Simulation summary

crystal	case	functional	remark	molecular adsorption energy (negative if bound) [eV]
amorphous SiO2 with 4.1 OH per nm²	butanal adsorbed, 1.45 nm² cell	rev-vdW-DF2//r²SCAN+rVV10	not checked against measurements; one patch of a glass that a learned potential made; the slab has a lower form	-1.14
a-Si3N4 with 4.3 NH2/nm² and 4.3 NH/nm²	(ethylcyclopentadienyl)(pyrrolyl)ruthenium adsorbed on a full inhibitor layer of acetic acid (bound by AcOH + NH2* → C2H3O2* + NH3; 4.3 per nm²), 1.16 nm² of surface per supercell	HSE06-D3(BJ)//r²SCAN+rVV10	not checked against measurements; one patch of a glass that a learned potential made; the slab has a lower form	-0.91
bare Ru(0001)	(dimethylamino)dimethyl(3,3,3-trifluoropropyl)silane adsorbed, 1.01 nm² cell	RPBE//r²SCAN+rVV10	not checked against measurements	0.92
bare (110) face of tungsten	TaCl5 adsorbed, 1.13 nm² of surface per supercell	optB88-vdW//r²SCAN+rVV10	not checked against measurements	-3.92